## Zr2Sn3Se10 (C2/m)
rVV10 results
computed smallest direct gap: 0.317 eV

## Hf1 Si1 Ti1 (Pnma), (010) surface, 7.3 Å film
MACE-MPA-0 (machine-learned potential) results
surface formation energy: 2.12 J/m2

## ordered Cs₀.₇₅Rb₀.₂₅Se₃ (P1)
GW (G0W0@r2SCAN) results
computed bandgap energy: 2.47 eV

## Ti2Mo5 (R-3m)
r²SCAN results
volume per atom: 15.6 Å3/atom

## Br3 Cl1 Cs2 Yb1 (Immm)
r²SCAN results
Debye temperature (elastic): 134.8 K

## FeCo5 (P4/mmm), (110) surface, 3.5 Å film
PBEsol+SOC results
WF: 4.71 eV

## Au2 Ba1 Ga1 Mg1 (I4̄m2)
LDA results
near-Fermi-level density of states (DOS, window half-width ≈ 0.4 eV): 0.526 states/eV per atom

## Al3 Co1 (Cmcm), neutral B at an interstitial site (Bᵢ), 24-atom cell, Al-rich
MS1 results
remark: doubtful: it includes the strain energy of another functional's geometry
E_f: 2.35 eV

## Te1 Ti2 (I4/mmm)
GGA-PBEsol results
near-Fermi-level density of states (DOS, window half-width ≈ 0.4 eV): 0.881 states/eV per atom

## Ag1 Al6 Cu3 (P3m1), Zn-for-Cu substitution (Zn_Cu) (site 1 of 3), 1 in 12
r²SCAN results
near-Fermi-level density of states (DOS, window half-width ≈ 0.4 eV): 0.258 states/eV per atom

## As2 Ir2 Sr1 (I4/mmm), (100) surface, 4.0 Å film
HSE results
WF: 4.67 eV

## Be1 Hg1 S2 (Pmn2₁)
GGA-PBEsol results
computed smallest direct gap: 1.103 eV